Simulation summary

Formula & Space group & Functional & Energy of formation [eV/atom] \\
\hline
Hf2CoRu2Si4 & No. 44 & DFT-PBE & -0.45 \\